Relaxed structures from a DFT study of a Si dangling bond (backed by one Ge, one O and one Si) near the interface of HfO2/SiO2 on Si0.5Ge0.5(001) strained to Si

They can include metastable forms and reference structures, such as a clean host or a free molecule. Learned potentials proposed many of the starting structures, and made any amorphous part.

A reaction's end (Ge40H5Hf33O131Si82, net moment 1 μB), relaxed in r2SCAN:
291
Lattice="10.8885 0 0 0 10.8885 0 1.0953 -0.3708 38.3968" pbc="T T T"
O 2.827 2.734 0.014
O 8.287 8.113 0.061
Si 9.443 9.252 0.147
Si 4.017 3.844 0.167
Si 4.004 9.417 0.238
Si 1.567 1.735 0.273
Si 1.926 7.016 0.254
Si 7.192 6.95 0.348
Si 7.471 1.796 0.435
Si 9.098 3.607 0.445
Si 2.797 0.086 1.499
Si 5.627 2.733 1.547
Si 0.174 8.086 1.453
Ge 5.583 8.206 1.537
Si 8.46 0.029 1.575
Si 3.003 5.466 1.586
Ge 0.05 2.786 1.686
Si 8.284 5.396 1.688
Si 4.233 1.364 2.913
Ge 1.514 9.496 2.893
Ge 6.995 9.593 2.947
Ge 1.529 4.18 2.992
Ge 4.288 6.82 3.039
Si 9.733 6.773 2.951
Ge 9.729 1.305 3.117
Ge 6.906 4.073 3.072
Si 2.894 2.727 4.312
Si 8.358 8.157 4.303
Si 5.561 0.011 4.35
Si 8.336 2.721 4.427
Si 0.148 5.477 4.419
Si 2.901 8.212 4.364
Ge 5.613 5.468 4.506
Ge 0.234 10.826 4.462
Ge 6.956 1.345 5.769
Ge 1.594 1.396 5.814
Ge 4.166 4.074 5.809
Si 9.7 4.084 5.8
Ge 1.548 6.835 5.769
Ge 7.043 6.863 5.834
Si 4.252 9.54 5.784
Ge 9.65 9.488 5.8
Si 2.934 0.009 7.202
Si 8.332 0.014 7.181
Ge 5.597 2.726 7.195
Si 11.038 2.721 7.195
Si 8.375 5.44 7.206
Si 2.88 5.491 7.203
Si 5.595 8.187 7.199
Ge 11.053 8.153 7.223
Ge 4.249 1.372 8.643
Si 9.678 1.355 8.576
Ge 1.535 4.103 8.581
Ge 6.979 4.105 8.61
Si 4.254 6.807 8.591
Ge 7.002 9.533 8.593
Ge 1.549 9.552 8.612
Ge 9.679 6.796 8.658
Ge 5.661 0.019 10.045
Si 10.987 -0.02 9.973
Si 8.327 2.693 9.979
Si 2.928 2.804 10.002
Si 5.58 5.448 10.001
Si 2.929 8.168 9.982
Si 8.341 8.193 10.041
Ge 11.065 5.431 10.067
Ge 1.53 1.367 11.245
Ge 9.608 4.062 11.418
Ge 6.956 6.803 11.399
Ge 1.576 6.85 11.433
Ge 4.284 9.511 11.418
Ge 7.021 1.387 11.506
Si 4.283 4.113 11.455
Si 9.67 9.539 11.452
Si 2.909 0.083 12.652
Ge 11.032 2.637 12.716
Si 2.961 5.509 12.828
Si 8.287 5.463 12.826
Si 11.043 8.187 12.81
Si 8.324 -0.053 12.922
Si 5.609 2.744 12.884
Ge 5.654 8.168 12.918
Ge 1.538 4.072 14.024
Ge 1.603 9.607 14.047
Si 4.23 1.311 14.161
Si 9.681 6.818 14.17
Ge 9.731 1.284 14.266
Ge 6.952 4.118 14.322
Ge 4.193 6.873 14.387
Ge 7.018 9.52 14.484
Si 2.627 2.509 15.379
Si 10.886 5.221 15.357
Si 0.532 0.189 15.526
Si 8.69 2.976 15.503
Si 3.252 8.788 15.538
Si 5.041 10.437 15.523
Si 5.829 5.768 15.664
Si 8.249 7.829 15.775
O 1.554 1.399 15.926
O 9.803 4.107 15.956
O 7.042 6.777 16.082
H 0.75 5.871 16.451
O 3.09 3.3 16.723
O 8.158 2.211 16.841
H 5.279 0.032 16.914
O 11.199 10.272 16.938
O 2.487 8.681 17.013
O 5.119 5.417 17.082
O 8.942 8.058 17.254
Si 1.288 9.367 17.889
Si 2.608 3.362 18.271
O 6.489 3.562 18.256
O 10.047 5.896 18.328
Si 7.87 2.722 18.35
O 1.085 3.965 18.378
Si 5.319 4.651 18.482
Si 9.803 7.487 18.521
O 11.238 8.232 18.555
O 9.25 3.456 18.825
O 2.692 1.877 18.879
O 3.831 4.194 18.97
Si 10.527 4.479 18.976
O 1.972 10.246 19.06
O 7.466 1.496 19.295
O 5.941 5.585 19.648
Si 2.089 0.762 19.866
O 9.017 7.74 19.948
O 0.593 1.296 20.231
O 6.694 10.071 20.314
O 10.762 4.723 20.545
Si 7.558 0.547 20.587
O 9.156 0.265 20.764
O 2.963 0.596 21.208
Si 6.414 5.191 21.151
Si 10.412 1.042 21.391
O 7.862 4.533 21.398
Si 9.226 7.995 21.544
Hf 6.029 8.805 21.65
O 5.318 4.153 21.784
O 6.418 6.665 21.851
O 10.405 8.951 21.893
O 7.106 1.216 21.977
O 3.289 5.759 21.995
O 10.053 2.424 22.237
Hf 9.749 4.471 22.159
O 4.176 8.235 22.205
O 9.349 6.585 22.398
O 7.894 8.58 22.383
O 2.878 3.148 22.507
Si 3.92 4.367 22.534
O 1.581 7.695 22.478
O 11.06 0.281 22.669
Si 3.046 7.187 22.699
O 5.42 10.285 22.906
Hf 3.176 1.039 23.126
Hf 0.719 9.233 23.447
O 11.321 4.819 23.475
O 2.609 9.958 23.614
Hf 7.618 6.648 23.669
Hf 6.607 0.858 23.868
O 4.931 1.966 23.913
O 1.614 1.814 24.066
O 3.87 4.606 24.189
O 6.504 5.019 24.153
Hf 10.46 1.543 24.295
O 8.435 1.99 24.338
O 8.891 4.872 24.279
O 3.38 7.212 24.372
O 5.913 7.626 24.37
Hf 1.872 3.831 24.506
Hf 4.467 9.2 24.455
O 11.49 7.83 24.984
Hf 10.46 6.034 25.071
O 8.762 7.457 25.126
O 10.659 10.602 25.062
O 6.252 10.156 25.219
Hf 7.53 3.614 25.346
Hf 5.073 5.932 25.317
O 3.746 0.34 25.38
O 11.027 3.08 25.591
O 1.412 5.484 25.796
O 6.608 1.68 25.876
Hf 4.571 2.208 26.049
O 2.744 3.014 26.232
O 5.615 4.018 26.263
Hf 2.188 7.322 26.335
O 3.744 8.779 26.352
O 6.73 6.278 26.662
O 3.794 6.034 26.837
O 9.82 5.998 26.945
O 8.63 9.765 26.862
Hf 6.848 -0.243 27.087
Hf 8.33 7.586 27.125
Hf 10.55 10.424 27.116
O 1.485 0.778 27.179
O 8.021 3.764 27.238
O 1.31 9.125 27.191
Hf 3.052 10.478 27.231
O 9.948 1.456 27.353
Hf 0.972 2.72 27.495
O 4.713 0.9 27.678
O 6.499 8.829 27.885
Hf 6.54 4.926 28.236
O 1.976 6.907 28.387
O 10.006 7.944 28.357
O 7.29 1.136 28.519
O 10.415 3.918 28.533
Hf 8.901 2.5 28.696
O 2.269 3.805 28.65
O 4.933 3.683 28.799
Hf 3.416 5.481 28.823
O 8.061 6.17 28.889
Hf 9.997 5.861 29.093
O 5.258 6.411 29.191
O 2.831 9.693 29.183
O 10.653 10.339 29.195
Hf 0.874 8.515 29.297
Hf 5.617 1.872 29.538
O 0.952 1.879 29.662
O 7.329 3.469 29.736
Hf 5.795 8.361 29.733
O 5.427 10.506 29.991
O 3.743 1.51 30.227
O 11.137 6.942 30.44
Hf 2.382 2.988 30.536
O 9.307 1.876 30.594
O 7.475 8.296 30.616
O 2.931 5.141 30.705
Hf 10.928 0.504 30.898
Hf 3.612 10.364 30.857
O 9.568 4.68 31.07
O 0.986 9.391 31.191
O 4.487 8.519 31.289
O 5.887 2.467 31.572
Hf 7.968 3.226 31.717
O 1.937 0.92 31.924
O 1.094 3.718 31.978
Si 7.809 8.389 32.193
Si 10.617 4.53 32.285
O 3.556 3.418 32.379
O 7.077 4.867 32.416
O 9.274 7.859 32.454
Hf 11.274 7.897 32.473
O 9.924 0.086 32.612
O 2.448 7.255 32.63
O 7.51 9.911 32.676
Si 4.852 2.594 32.833
Hf 2.57 5.242 32.783
O 7.848 1.687 32.957
O 11.274 5.839 32.951
O 6.627 7.526 32.959
O 3.126 9.848 32.985
Si 8.452 0.232 33.245
O 4.25 1.118 33.198
Si 2.728 0.49 33.303
O 4.763 6.002 33.306
O 9.794 3.596 33.376
Si 6.413 5.933 33.394
Hf 4.146 8.037 33.387
O 5.452 3.3 34.18
O 11.208 8.723 34.28
H 6.297 9.706 34.516
O 1.917 0.789 34.633
O 2.445 5.167 34.749
O 5.43 9.321 34.724
O 7.192 5.845 34.827
O 8.224 0.041 34.873
Si 9.996 3.438 35.035
O 3.372 7.6 35.188
O 11.513 2.888 35.404
O 8.803 2.496 35.553
O 9.642 4.911 35.582
O 9.246 7.474 35.571
O 3.492 2.532 35.664
Si 5.115 2.791 35.704
Si 10.756 8.121 35.696
H 5.292 9.345 35.682
O 6.197 1.555 35.847
Si 1.958 1.957 35.762
Si 8.492 6.054 35.785
Si 2.413 6.416 35.771
Si 7.814 1.248 35.877
O 11.786 6.929 36.06
O 5.452 3.782 36.961
O 10.826 9.194 36.951
O 1.864 1.25 37.22
O 2.836 5.852 37.244
O 7.886 5.953 37.291
O 8.155 0.781 37.375
H 10.669 3.652 37.509
O 3.971 7.922 38.241

A reaction's end (Ge40H5Hf33O131Si82, net moment 1 μB), relaxed in r2SCAN:
291
Lattice="10.8885 0 0 0 10.8885 0 1.0953 -0.3708 38.3968" pbc="T T T"
O 8.379 8.008 0.082
Si 3.974 3.66 0.157
Si 9.483 9.201 0.176
Si 2.004 7.017 0.255
Si 4.096 9.383 0.349
Si 7.491 1.744 0.415
Si 9.186 3.499 0.446
Si 7.257 6.87 0.366
Si 2.998 5.344 1.541
Si 0.248 8.056 1.477
Si 5.657 2.657 1.569
Ge 5.646 8.087 1.599
Si 8.447 10.837 1.572
Ge 0.152 2.566 1.656
Si 8.363 5.296 1.696
Si 3.027 10.838 1.82
Ge 1.572 4.036 2.967
Ge 4.315 6.679 3.03
Si 9.808 6.699 2.953
Ge 1.577 9.397 2.994
Ge 7.044 9.49 2.993
Ge 9.756 1.187 3.116
Si 4.387 1.316 3.075
Ge 6.96 3.999 3.082
Si 8.435 8.072 4.33
Si 8.39 2.633 4.435
Si 2.961 2.666 4.369
Si 0.205 5.361 4.407
Si 2.959 8.069 4.413
Ge 5.656 5.377 4.526
Ge 0.265 10.74 4.505
Si 5.678 10.803 4.451
Ge 1.639 1.318 5.836
Ge 7.06 1.258 5.835
Si 9.751 3.998 5.809
Ge 1.603 6.699 5.799
Ge 7.092 6.782 5.843
Si 4.306 9.437 5.814
Ge 9.708 9.395 5.847
Ge 4.229 3.999 5.862
Ge 5.662 2.636 7.226
Si 11.091 2.645 7.219
Si 8.423 5.356 7.216
Ge 0.228 8.046 7.243
Si 5.655 8.102 7.23
Si 2.979 10.808 7.218
Si 8.415 10.813 7.243
Si 2.941 5.399 7.258
Si 9.748 1.28 8.618
Ge 1.584 4.016 8.617
Ge 7.034 4.027 8.634
Si 4.311 6.732 8.626
Ge 1.6 9.463 8.629
Ge 7.054 9.454 8.627
Ge 4.297 1.287 8.66
Ge 9.724 6.711 8.675
Si 8.38 2.619 10.003
Si 2.981 2.718 10.028
Si 5.636 5.37 10.028
Si 2.983 8.097 10.008
Si 11.051 10.786 10.002
Ge 5.709 -0.056 10.068
Ge 11.111 5.355 10.091
Si 8.395 8.113 10.066
Ge 1.588 1.286 11.277
Ge 9.654 3.991 11.441
Ge 7.006 6.73 11.422
Ge 1.622 6.781 11.45
Ge 4.33 9.446 11.441
Ge 7.068 1.318 11.526
Si 4.333 4.038 11.476
Si 9.721 9.465 11.474
Si 2.964 0.014 12.688
Ge 11.078 2.563 12.73
Si 3.008 5.442 12.841
Si 8.336 5.394 12.849
Si 11.094 8.118 12.832
Si 8.371 -0.12 12.938
Si 5.659 2.676 12.908
Ge 5.699 8.104 12.929
Ge 1.579 4.009 14.029
Ge 1.645 9.543 14.074
Si 4.28 1.25 14.193
Si 9.726 6.754 14.189
Ge 9.77 1.223 14.284
Ge 6.993 4.06 14.345
Ge 4.231 6.822 14.393
Ge 7.057 9.457 14.491
Si 2.667 2.455 15.391
Si 10.935 5.159 15.371
Si 0.573 0.135 15.54
Si 8.733 2.921 15.518
Si 5.089 10.374 15.549
Si 3.295 8.732 15.567
Si 5.864 5.723 15.666
Si 8.285 7.776 15.776
O 1.597 1.344 15.941
O 9.854 4.044 15.974
O 7.087 6.716 16.1
H 0.808 5.804 16.463
O 3.111 3.27 16.728
H 5.341 -0.042 16.941
O 8.196 2.166 16.861
O 2.533 8.642 17.047
O 11.235 10.225 16.954
O 5.113 5.402 17.073
O 8.977 8.041 17.249
Si 1.323 9.327 17.91
O 6.527 3.582 18.221
Si 2.628 3.336 18.273
O 10.059 5.872 18.314
Si 7.888 2.716 18.351
O 1.107 3.944 18.391
Si 5.333 4.64 18.47
Si 9.827 7.464 18.517
O 11.271 8.191 18.571
O 9.271 3.435 18.842
O 2.706 1.848 18.876
O 3.856 4.162 18.971
Si 10.546 4.463 18.974
O 1.987 10.218 19.085
O 7.436 1.517 19.307
O 5.942 5.585 19.632
Si 2.092 0.746 19.869
O 9.03 7.73 19.935
O 0.595 1.291 20.217
O 6.681 10.086 20.313
O 10.772 4.736 20.542
Si 7.547 0.558 20.587
O 9.148 0.284 20.746
Si 6.402 5.212 21.141
O 2.958 0.605 21.219
Si 10.405 1.059 21.373
O 7.851 4.56 21.397
Si 9.225 8.013 21.527
Hf 6.012 8.827 21.652
O 5.305 4.177 21.777
O 6.399 6.69 21.83
O 10.395 8.981 21.875
O 7.107 1.224 21.982
O 3.275 5.789 21.985
Hf 9.741 4.494 22.143
O 10.044 2.445 22.214
O 4.15 8.268 22.178
O 9.351 6.609 22.392
O 7.888 8.594 22.36
O 2.864 3.177 22.497
Si 3.905 4.397 22.521
O 1.559 7.719 22.474
O 11.046 0.308 22.66
Si 3.028 7.22 22.683
O 5.402 10.316 22.906
Hf 3.164 1.072 23.128
Hf 0.703 9.267 23.434
O 11.306 4.851 23.46
Hf 7.607 6.68 23.644
O 2.592 9.986 23.614
Hf 6.592 0.887 23.868
O 4.923 2.006 23.904
O 1.596 1.85 24.054
O 6.483 5.059 24.132
O 3.852 4.639 24.177
Hf 10.443 1.577 24.277
O 8.419 2.028 24.325
O 8.874 4.909 24.265
O 5.895 7.671 24.331
O 3.365 7.251 24.36
Hf 4.447 9.237 24.449
Hf 1.854 3.867 24.492
Hf 10.444 6.079 25.045
O 11.475 7.874 24.977
O 8.745 7.508 25.093
O 10.637 10.639 25.051
O 6.222 10.194 25.225
Hf 7.515 3.655 25.322
Hf 5.051 5.978 25.291
O 3.722 0.391 25.366
O 11.007 3.118 25.571
O 1.392 5.527 25.78
O 6.594 1.722 25.87
Hf 4.555 2.258 26.036
O 2.726 3.056 26.218
O 5.601 4.067 26.241
Hf 2.165 7.366 26.327
O 3.723 8.823 26.349
O 6.703 6.34 26.624
O 3.773 6.077 26.82
O 8.602 9.829 26.837
O 9.8 6.057 26.914
Hf 6.82 -0.186 27.088
Hf 8.306 7.648 27.089
Hf 10.525 10.469 27.104
O 1.456 0.825 27.153
O 8.007 3.823 27.211
O 1.292 9.174 27.182
Hf 3.022 10.529 27.213
O 9.926 1.504 27.35
Hf 0.946 2.768 27.473
O 4.697 0.947 27.663
O 6.499 8.871 27.878
Hf 6.518 4.983 28.192
O 9.987 8.015 28.32
O 1.95 6.957 28.385
O 7.274 1.199 28.512
O 10.401 3.978 28.498
O 2.248 3.851 28.631
Hf 8.886 2.566 28.686
O 4.909 3.735 28.751
Hf 3.389 5.527 28.803
O 8.032 6.244 28.838
Hf 9.965 5.923 29.053
O 5.231 6.448 29.16
O 2.776 9.786 29.181
O 10.625 10.393 29.187
Hf 0.843 8.575 29.294
Hf 5.603 1.954 29.509
O 0.931 1.929 29.636
O 7.3 3.542 29.704
Hf 5.764 8.385 29.705
O 5.417 10.549 29.969
O 3.737 1.58 30.201
O 11.07 7.01 30.428
Hf 2.353 3.031 30.51
O 9.291 1.967 30.583
O 2.916 5.172 30.693
O 7.38 8.244 30.679
Hf 3.617 10.434 30.829
Hf 10.903 0.561 30.883
O 9.521 4.777 30.979
O 4.401 8.543 31.209
O 0.918 9.432 31.203
O 5.839 2.607 31.537
Hf 7.916 3.327 31.701
O 1.949 0.938 31.887
O 1.02 3.768 31.926
Si 10.549 4.603 32.202
Si 7.7 8.466 32.246
O 3.472 3.446 32.402
O 7.071 5.018 32.391
O 9.162 7.913 32.526
Hf 11.154 7.953 32.466
O 9.88 0.151 32.565
O 2.376 7.291 32.575
O 7.452 10.02 32.59
Si 4.825 2.684 32.815
Hf 2.487 5.263 32.758
O 7.793 1.764 32.911
O 11.213 5.884 32.916
O 3.191 9.918 33.014
O 6.487 7.669 33.071
Si 8.404 0.307 33.198
O 4.269 1.187 33.166
O 4.704 6.025 33.241
Si 2.746 0.565 33.282
O 9.652 3.698 33.262
Hf 4.038 8.032 33.283
Si 6.35 6.018 33.402
O 5.466 3.4 34.137
O 11.174 8.762 34.279
O 1.902 0.92 34.577
O 2.45 5.264 34.72
O 8.286 0.118 34.823
O 7.12 5.928 34.841
Si 9.923 3.545 34.916
O 11.487 3.101 35.101
O 3.383 7.69 35.132
O 8.809 2.562 35.527
O 3.489 2.651 35.538
O 9.584 5.001 35.489
Si 1.907 2.209 35.58
O 9.218 7.538 35.598
O 6.209 1.611 35.746
Si 5.12 2.841 35.65
Si 10.738 8.163 35.707
Si 7.819 1.3 35.816
Si 8.441 6.126 35.778
Si 2.434 6.507 35.751
O 11.797 6.984 36.041
O 5.423 3.735 36.983
O 10.827 9.206 36.984
O 1.627 1.791 37.09
O 2.892 5.936 37.203
O 8.096 0.802 37.331
O 7.892 5.943 37.296
O 5.802 9.636 37.364
H 6.529 10.268 37.438
H 10.652 3.598 37.49
H 2.719 -0.175 37.951
Si 2.569 1.248 38.342
O 4.002 2.056 38.313
O 4.066 7.924 38.299

A reaction's end (Ge40H5Hf33O131Si82, net moment 1 μB), relaxed in r2SCAN:
291
Lattice="10.8885 0 0 0 10.8885 0 1.0953 -0.3708 38.3968" pbc="T T T"
O 2.828 2.729 0.013
O 8.295 8.113 0.059
Si 9.45 9.255 0.145
Si 4.026 3.83 0.17
Si 4.014 9.431 0.238
Si 1.568 1.73 0.279
Si 1.942 7.028 0.252
Si 7.194 6.957 0.349
Si 7.474 1.803 0.448
Si 9.099 3.613 0.453
Si 2.798 0.083 1.508
Si 0.182 8.089 1.453
Ge 5.585 8.213 1.539
Si 8.465 0.03 1.575
Si 5.63 2.731 1.562
Si 3.014 5.468 1.578
Ge 0.053 2.79 1.689
Si 8.283 5.403 1.692
Si 4.232 1.363 2.921
Ge 1.515 9.499 2.9
Ge 7 9.594 2.949
Ge 1.538 4.184 2.989
Ge 4.295 6.821 3.038
Si 9.739 6.777 2.951
Ge 9.733 1.307 3.119
Ge 6.908 4.079 3.08
Si 2.897 2.731 4.316
Si 8.364 8.16 4.306
Si 5.566 0.01 4.354
Si 8.339 2.723 4.43
Si 0.153 5.479 4.418
Si 2.905 8.211 4.364
Ge 5.614 5.471 4.512
Ge 0.234 10.828 4.467
Ge 6.959 1.347 5.771
Ge 1.596 1.398 5.816
Ge 4.169 4.076 5.814
Si 9.705 4.086 5.801
Ge 1.552 6.836 5.77
Ge 7.048 6.866 5.836
Si 4.255 9.539 5.785
Ge 9.652 9.491 5.805
Si 2.937 0.01 7.203
Si 8.334 0.015 7.185
Ge 5.6 2.727 7.198
Si 11.042 2.723 7.197
Si 8.38 5.442 7.207
Si 2.883 5.492 7.207
Si 5.599 8.188 7.202
Ge 11.057 8.155 7.225
Ge 4.252 1.372 8.645
Si 9.681 1.357 8.578
Ge 1.538 4.104 8.583
Ge 6.984 4.106 8.611
Si 4.258 6.808 8.593
Ge 7.004 9.535 8.596
Ge 1.552 9.554 8.613
Ge 9.683 6.797 8.659
Ge 5.663 0.02 10.048
Si 10.99 -0.019 9.974
Si 8.33 2.695 9.98
Si 2.932 2.804 10.003
Si 5.584 5.449 10.003
Si 2.933 8.17 9.984
Si 8.344 8.194 10.043
Ge 11.068 5.432 10.069
Ge 1.534 1.368 11.246
Ge 9.611 4.063 11.42
Ge 6.96 6.804 11.4
Ge 1.58 6.851 11.434
Ge 4.287 9.512 11.42
Ge 7.025 1.388 11.508
Si 4.287 4.114 11.456
Si 9.673 9.54 11.453
Si 2.912 0.084 12.654
Ge 11.035 2.637 12.716
Si 2.964 5.51 12.829
Si 8.291 5.464 12.827
Si 11.046 8.188 12.811
Si 8.327 -0.052 12.923
Si 5.612 2.745 12.886
Ge 5.657 8.168 12.92
Ge 1.542 4.073 14.024
Ge 1.606 9.607 14.049
Si 4.233 1.311 14.163
Si 9.684 6.819 14.171
Ge 9.735 1.285 14.267
Ge 6.955 4.119 14.322
Ge 4.196 6.874 14.388
Ge 7.021 9.521 14.485
Si 2.631 2.509 15.38
Si 10.89 5.221 15.357
Si 0.535 0.19 15.528
Si 8.693 2.978 15.502
Si 3.256 8.788 15.539
Si 5.044 10.437 15.525
Si 5.833 5.768 15.664
Si 8.252 7.83 15.775
O 1.557 1.4 15.929
O 9.807 4.108 15.958
O 7.045 6.778 16.084
H 0.754 5.871 16.452
O 3.094 3.301 16.723
O 8.159 2.213 16.84
H 5.282 0.032 16.916
O 11.202 10.272 16.94
O 2.49 8.68 17.014
O 5.124 5.415 17.083
O 8.945 8.058 17.255
Si 1.291 9.367 17.889
Si 7.874 2.721 18.35
Si 2.612 3.362 18.27
O 6.492 3.56 18.262
O 10.051 5.896 18.329
O 1.089 3.964 18.379
Si 5.322 4.65 18.483
Si 9.806 7.486 18.52
O 11.24 8.233 18.557
O 9.254 3.455 18.826
O 2.698 1.876 18.878
O 3.834 4.194 18.971
Si 10.531 4.477 18.975
O 1.976 10.245 19.06
O 7.472 1.492 19.292
O 5.943 5.586 19.649
Si 2.094 0.761 19.864
O 9.019 7.737 19.948
O 0.598 1.297 20.228
O 6.701 10.068 20.311
O 10.765 4.721 20.545
Si 7.564 0.544 20.584
O 9.162 0.262 20.762
O 2.967 0.595 21.207
Si 6.416 5.189 21.151
Si 10.419 1.04 21.388
O 7.865 4.531 21.398
Si 9.228 7.992 21.544
Hf 6.034 8.801 21.646
O 5.322 4.149 21.784
O 6.42 6.662 21.853
O 10.407 8.949 21.893
O 7.112 1.213 21.974
O 3.294 5.756 21.995
O 10.057 2.421 22.236
Hf 9.752 4.469 22.158
O 4.182 8.232 22.21
O 9.352 6.582 22.399
O 7.896 8.577 22.382
O 2.88 3.146 22.507
Si 3.923 4.364 22.533
O 1.585 7.693 22.474
O 11.069 0.28 22.665
Si 3.049 7.184 22.698
O 5.427 10.281 22.902
Hf 3.178 1.036 23.124
Hf 0.723 9.23 23.443
O 11.324 4.818 23.475
O 2.612 9.955 23.613
Hf 7.621 6.644 23.669
Hf 6.611 0.856 23.864
O 4.935 1.964 23.909
O 1.617 1.812 24.066
O 3.873 4.602 24.189
O 6.507 5.014 24.155
Hf 10.463 1.542 24.29
O 8.438 1.989 24.337
O 8.893 4.869 24.279
O 3.382 7.207 24.372
O 5.917 7.621 24.373
Hf 1.874 3.829 24.506
Hf 4.472 9.196 24.45
O 11.492 7.825 24.981
Hf 10.462 6.029 25.073
O 8.764 7.453 25.127
O 10.657 10.598 25.054
O 6.256 10.153 25.215
Hf 7.533 3.611 25.348
Hf 5.076 5.928 25.319
O 3.751 0.339 25.375
O 11.028 3.078 25.589
O 1.414 5.481 25.797
O 6.611 1.677 25.874
Hf 4.573 2.206 26.044
O 2.747 3.011 26.231
O 5.617 4.014 26.265
Hf 2.192 7.319 26.331
O 3.747 8.777 26.347
O 6.732 6.274 26.667
O 3.799 6.03 26.838
O 9.817 5.991 26.946
O 8.632 9.759 26.86
Hf 6.851 -0.246 27.082
Hf 8.332 7.582 27.125
Hf 10.553 10.422 27.106
O 1.485 0.775 27.169
O 8.021 3.763 27.242
O 1.311 9.121 27.183
Hf 3.053 10.476 27.224
O 9.946 1.452 27.349
Hf 0.974 2.718 27.493
O 4.713 0.901 27.676
O 6.497 8.83 27.887
Hf 6.541 4.926 28.242
O 1.984 6.908 28.384
O 10.007 7.936 28.356
O 7.289 1.131 28.519
O 10.415 3.913 28.534
O 2.269 3.809 28.648
Hf 8.9 2.496 28.692
O 4.934 3.685 28.806
Hf 3.421 5.483 28.826
O 8.059 6.171 28.898
Hf 9.997 5.856 29.094
O 5.263 6.415 29.198
O 2.835 9.691 29.174
O 10.655 10.333 29.183
Hf 0.877 8.508 29.288
Hf 5.616 1.866 29.537
O 0.959 1.876 29.647
O 7.329 3.46 29.741
Hf 5.803 8.369 29.74
O 5.423 10.507 29.994
O 3.741 1.507 30.227
O 11.144 6.935 30.434
Hf 2.384 2.987 30.532
O 9.314 1.869 30.589
O 7.491 8.345 30.617
O 2.935 5.134 30.707
Hf 10.932 0.501 30.878
Hf 3.601 10.358 30.854
O 9.565 4.673 31.074
O 0.999 9.387 31.176
O 4.486 8.524 31.29
O 5.888 2.446 31.577
Hf 7.97 3.213 31.718
O 1.929 0.923 31.915
O 1.092 3.712 31.976
Si 7.83 8.373 32.194
Si 10.616 4.525 32.288
O 3.556 3.408 32.38
O 7.07 4.845 32.422
O 9.29 7.834 32.442
Hf 11.29 7.895 32.467
O 9.941 0.059 32.591
O 2.448 7.245 32.615
O 7.532 9.881 32.748
Si 4.848 2.579 32.833
Hf 2.568 5.233 32.785
O 7.862 1.663 32.95
O 11.278 5.833 32.949
O 6.639 7.504 32.934
O 3.091 9.839 32.984
O 4.237 1.103 33.202
Si 8.494 0.226 33.264
Si 2.706 0.484 33.297
O 4.765 5.998 33.312
O 9.794 3.592 33.382
Si 6.415 5.922 33.394
Hf 4.139 8.031 33.389
H 6.325 9.692 34.02
O 5.454 3.279 34.179
O 11.21 8.721 34.273
O 5.513 9.396 34.494
O 1.904 0.789 34.63
O 2.447 5.171 34.751
O 7.2 5.843 34.824
O 8.318 0.068 34.892
Si 9.991 3.449 35.044
O 3.365 7.609 35.178
H 5.3 10.056 35.165
O 11.504 2.883 35.413
O 8.773 2.537 35.567
O 9.655 4.929 35.579
O 9.245 7.484 35.566
O 3.494 2.512 35.663
Si 5.12 2.761 35.701
Si 10.757 8.126 35.694
O 6.192 1.501 35.812
Si 1.951 1.951 35.767
Si 8.496 6.064 35.785
Si 2.413 6.422 35.771
Si 7.828 1.251 35.882
O 11.786 6.933 36.058
O 10.832 9.199 36.948
O 5.478 3.739 36.958
O 1.865 1.243 37.224
O 2.845 5.863 37.241
O 7.891 5.957 37.291
O 8.146 0.803 37.386
H 10.662 3.657 37.514
O 3.984 7.933 38.237
